Q: What does DD-r2SCAN give for a gold-for-hafnium substitution in monoclinic HfO₂ (P2₁/c, monoclinic) (total magnetic moment 1 μB for q = -4 and 0 μB for q = -5) (remark: it has rearranged away from the named sites; one charge is never the lowest (negative U); an unsure charge correction)?
A: The configuration-coordinate difference ΔQ between the q = -4 and q = -5 equilibrium geometries is 4.88 amu^½ Å and the max. atomic displacement, -4/-5 is 0.32 Å.

Q: What does HISS give for a nitrogen monovacancy in β-Si₃N₄ (P6₃/m, hexagonal) (on N bonded to 3 Si at 1.73 Å on average, magnetization 0 μB per cell at charge +3 and 1 μB per cell at charge +2) (remark: one charge is never the lowest (negative U))?
A: The configuration-coordinate difference ΔQ between the q = +3 and q = +2 equilibrium geometries is 3.69 amu^½ Å and the max. atomic displacement, +3/+2 is 0.45 Å.